Simulation summary

defect chalcopyrite zinc gallium telluride (#82) by r2SCAN+rVV10 -> vibrational free energy (50 K) 23 meV/atom, vibrational free energy (100 K) 16 meV/atom, vibrational free energy (200 K) -10 meV/atom, vibrational free energy (298 K) -47 meV/atom, vibrational free energy (600 K) -205 meV/atom, vibrational free energy (1000 K) -475 meV/atom
Y6WO12 (R-3) by r²SCAN -> vibrational free energy (50 K) 62 meV/atom, vibrational free energy (100 K) 61 meV/atom, vibrational free energy (200 K) 52 meV/atom, vibrational free energy (298 K) 35 meV/atom, vibrational free energy (600 K) -54 meV/atom, vibrational free energy (1000 K) -227 meV/atom
Sr2Cu2ZnO2S2 (#139) by r²SCAN -> vibrational free energy (50 K) 36 meV/atom, vibrational free energy (100 K) 32 meV/atom, vibrational free energy (200 K) 13 meV/atom, vibrational free energy (298 K) -15 meV/atom, vibrational free energy (600 K) -146 meV/atom, vibrational free energy (1000 K) -377 meV/atom
Na2AgP2O7 (#15) by r²SCAN -> vibrational free energy (50 K) 82 meV/atom, vibrational free energy (100 K) 80 meV/atom, vibrational free energy (200 K) 70 meV/atom, vibrational free energy (298 K) 53 meV/atom, vibrational free energy (600 K) -32 meV/atom, vibrational free energy (1000 K) -197 meV/atom